DFT results

According to DFT-PBEsol, trigonal Al1 Ga5 N6 (P3m1, no. 156) ((0001) in-plane biaxial strain of -1%) has a lattice constant a of 3.139 Å, a lattice constant c of 15.55 Å, a density of 5.754 g/cm³, a mean distance to the nearest neighbour of 1.921 Å, a shortest distance from Al to its first shell of neighbours of 1.893 Å and a longest distance from Al to its first shell of neighbours of 1.905 Å.
According to DFT-PBEsol, Sr2ScTaO6 (Amm2) has a lattice constant a of 8.138 Å, a lattice constant b of 5.698 Å, a lattice constant c of 5.700 Å, a density of 6.246 g/cm³ and a mean distance to the nearest neighbour of 2.120 Å.
According to DFT-PBE, monoclinic N6 Nb3 Ti2 V1 (Cm, no. 8) has a lattice constant a of 9.737 Å, a lattice constant b of 4.314 Å, a lattice constant c of 6.093 Å, a density of 6.970 g/cm³, a mean distance to the nearest neighbour of 2.100 Å and a β of the conventional cell of 108.5 °.
According to DFT-PBE, orthorhombic Al8 Ca1 Co2 Mg1 (Cmmm, no. 65) has a lattice constant a of 7.944 Å, a lattice constant b of 14.20 Å, a lattice constant c of 3.794 Å, a density of 3.089 g/cm³ and a mean distance to the nearest neighbour of 2.524 Å.
According to DFT-PBEsol, monoclinic ordered Hf₀.₅Zr₀.₂₅Ti₀.₂₅N (Cm, no. 8) ((010) in-plane biaxial strain of +1.5%) has a lattice constant a of 10.56 Å, a lattice constant b of 3.114 Å, a lattice constant c of 5.544 Å, a density of 10.21 g/cm³, a mean distance to the nearest neighbour of 2.209 Å and a shortest distance from Hf to its first shell of neighbours of 2.202 Å.
According to DFT-PBEsol, Sc2InAlN4 (R-3m) has a lattice constant a of 3.145 Å, a lattice constant c of 30.36 Å, a density of 5.512 g/cm³, a mean distance to the nearest neighbour of 2.190 Å, a shortest distance from Sc to its first shell of neighbours of 2.207 Å and a longest distance from Sc to its first shell of neighbours of 2.230 Å.
At the DFT-PBE level, monoclinic C5 Nb3 W3 (Cm, no. 8) (+0.8% uniaxial strain parallel to [100]) shows a lattice constant a of 5.454 Å, a lattice constant b of 9.417 Å, a lattice constant c of 5.377 Å, a density of 11.40 g/cm³, a mean distance to the nearest neighbour of 2.121 Å and a shortest distance from W to its first shell of neighbours of 2.059 Å.
According to DFT (r2SCAN), monoclinic C3 Ta2 Zr1 (P2₁/m, no. 11) (-0.5% uniaxial strain parallel to [001]) has a lattice constant a of 5.573 Å, a lattice constant b of 3.209 Å, a lattice constant c of 7.811 Å, a density of 11.63 g/cm³, a mean distance to the nearest neighbour of 2.242 Å and a shortest distance from Ta to its first shell of neighbours of 2.225 Å.